Computed values

Li8SiGeO8 [Amm2] by RPBE+D3 (remark: doubtful: it includes the strain energy of another functional's geometry) => mixing enthalpy with respect to Cmcm Li<sub>4</sub>GeO<sub>4</sub> and Cmcm Li<sub>4</sub>SiO<sub>4</sub> 1.336 meV atom⁻¹